Q: What does r2SCAN+U give for Ni4 O15 Sr8 (Pmmm) (remark: the magnetic order is undecided)?
A: The magnetic moment per atom is 0.07 μ_B/atom.

Task: estimate the HSE06 result for rutile manganese(II) fluoride.
Answer: magnetic moment per atom 0.00 μ_B/atom

Task: estimate the PBEsol result for MgZrFe4 (F-43m).
Answer: magnetic moment per atom 0.92 μ_B/atom

Task: estimate the r2SCAN+rVV10 result for Ca2 Te4 Th1 (Cmmm).
Answer: magnetic moment per atom 0.00 μ_B/atom

Task: estimate the r2SCAN result for C1 Mg19 N9 S2 Sb1 (P6_3/mmc).
Answer: magnetic moment per atom 0.00 μ_B/atom

Task: estimate the r2SCAN+rVV10 result for Cr1 O7 Si1 Te1 (P1).
Answer: magnetic moment per atom 0.00 μ_B/atom

Task: estimate the PBEsol result for As1 Nb1 Ni1 (Pnma).
Answer: magnetic moment per atom 0.00 μ_B/atom

Q: What does r2SCAN give for Mg2InC (P4/mmm)?
A: The magnetic moment per atom is 0.00 μ_B/atom.

Q: What does r2SCAN+rVV10 give for F1 Mo1 O5 V1 (Pm)?
A: The magnetic moment per atom is 0.00 μ_B/atom.

Task: estimate the r2SCAN+rVV10 result for indium sulfide (P-31m).
Answer: magnetic moment per atom 0.00 μ_B/atom

Task: estimate the r2SCAN result for Cr2GeN (Cmcm).
Answer: magnetic moment per atom 0.00 μ_B/atom

Q: What does r2SCAN+rVV10 give for N1 O1 P1 Zr2 (Pnma)?
A: The magnetic moment per atom is 0.00 μ_B/atom.

Q: What does r2SCAN give for Mo3Al4B2 (Cmmm) (remark: the magnetic order is undecided)?
A: The magnetic moment per atom is 0.06 μ_B/atom.

Q: What does r2SCAN give for Ga2 O5 Zn2 (P2_1)?
A: The magnetic moment per atom is 0.00 μ_B/atom.

Q: What does r2SCAN+rVV10 give for Ag1 S1 (Cmce)?
A: The magnetic moment per atom is 0.00 μ_B/atom.

Task: estimate the r2SCAN result for NaGdCr4S8 (Pmn21) (remark: the magnetic order is undecided).
Answer: magnetic moment per atom 0.36 μ_B/atom